Calculated properties

We ran rev-vdW-DF2 on HiPr-amd adsorbed on Cu(111) (HiPr-amd: N,N'-diisopropylacetamidine) (remark: this method missed its lab check) and found that its adsorption energy (negative values indicate binding) is -1.07 eV and its formation energy referenced to gas-phase CH₄, NH₃ and H₂ is 5.62 eV.
We ran RPBE-D3//r²SCAN+rVV10 on EtSH adsorbed on Si(111), with one CH3 on each top Si atom (coverage 0.87 × 10¹⁴ cm⁻², molecular state) (remark: not checked against measurements) and found that its E_ads (negative for stable adsorption) is -0.26 eV.
When atomic F adsorbed on 4H-SiC(0001), with one OH on each top Si atom (coverage 1.02 per nm²) is calculated with r²SCAN+rVV10 (remark: not checked against measurements; a self-trapped state could be lower; the gap nearly closes, so it's sensitive to the cell and method; an idealized termination), the E_ads (negative for stable adsorption) is -1.81 eV and the energy of adsorption from half an isolated F₂ molecule is -0.95 eV.
We ran r²SCAN+rVV10 on AlMe2(OiPr) adsorbed on bare W(110) (coverage 0.88 per nm², intact) (remark: this method missed its lab check; counts from the monomer, though the vapour can be largely dimers; at best metastable, as a reacted form is lower in r2SCAN+rVV10) and found that its E_ads (negative for stable adsorption) is -2.99 eV.
When HfCl₄/fluorinated w-ZnO(10-10) (11.9 F nm⁻²) (coverage 0.75 × 10¹⁴ cm⁻², molecular state) is calculated with RPA+rSE@PBEsol//r²SCAN+rVV10 (remark: not checked against measurements; the surface is metastable, as it has a lower form; at best metastable, as a reacted form is lower in r2SCAN+rVV10; a bond of the surface opens), the E_ads (negative for stable adsorption) is -2.50 eV.
When CF2 adsorbed on α-cristobalite SiO2(101) with 4.9 single silanols per nm² (coverage 0.61 per nm², intact) is calculated with ωB97M-V//r²SCAN+rVV10 (remark: the same calculation in r2SCAN+rVV10 missed its lab check; at best metastable, as a reacted form is lower in r2SCAN+rVV10), the E_ads (negative for stable adsorption) is -0.35 eV.
We ran RPBE//rev-vdW-DF2 on TiCl₃* on Si-terminated TiSi₂(021) (C49 phase, cell with a < c < b) (remark: the same calculation in rev-vdW-DF2 missed its lab check; the surface itself rearranges) and found that its adsorption energy (negative values indicate binding) is -0.90 eV and its formation energy relative to Ti(s), HCl(g) and H₂(g) is -3.73 eV.
We ran RPA@PBEsol//r²SCAN+rVV10 on pyridine adsorbed on bare α-Al2O3(0001) (coverage 0.73 × 10¹⁴ cm⁻², molecular state) and found that its E_ads (negative for stable adsorption) is -1.89 eV.
When POF₃ on the (0001) surface of ruthenium is calculated with rev-vdW-DF2 (remark: this method missed its lab check; some starts fell apart, so it may be short-lived), the adsorption energy (negative values indicate binding) is -0.94 eV and the formation energy relative to H₂O(g), PH₃(g), HF(g) and H₂(g) is -2.69 eV.
When OH on bare θ-TaN(0001) with an Ta outermost layer (coverage 1.12 × 10¹⁴ cm⁻², molecular state) is calculated with r²SCAN+rVV10 (remark: this method missed its lab check; the surface is metastable, as it has a lower form; at best metastable, as a reacted form is lower in r2SCAN+rVV10), the E_ads (negative for stable adsorption) is -5.70 eV.
When RhCl(CO)2 adsorbed on Rh(111) is calculated with RPBE//rev-vdW-DF2 (remark: the same calculation in rev-vdW-DF2 missed its lab check), the adsorption energy (negative values indicate binding) is -1.92 eV and the formation energy E_f with respect to solid rhodium and gaseous CH₄, H₂O, HCl and H₂ is 2.72 eV.
We ran rev-vdW-DF2//r²SCAN+rVV10 on OH/m-HfO₂(001) (clean surface) (coverage 0.95 × 10¹⁴ cm⁻², molecular state) (remark: not checked against measurements; the surface is metastable, as it has a lower form; a bond of the surface opens) and found that its E_ads (negative for stable adsorption) is -2.67 eV.